* tetragonal (P42/nmc) Hf0.5Zr0.5O2 with Sc on 6.25% of the cation sites and compensating vacancies on 1.56% of the O sites, clamped to the polar phase's (111) plane at +1% biaxial strain, in its own lowest orientation, one quasi-random Hf15Zr15Sc2O63 cell: LDA (remark: the same calculation in r2SCAN+rVV10 missed its lab check; functionals disagree widely) ⟨ε^S⟩, static relative permittivity 619.6, static κ normal to the film at fixed strain, fourfold axis about 55° off the film normal 31.9, smallest eigenvalue of the static ε_r tensor at zero strain change 20.3, intermediate principal component of the static permittivity tensor (clamped) 38.1, largest principal low-frequency dielectric constant, clamped (fixed strain) 1800.5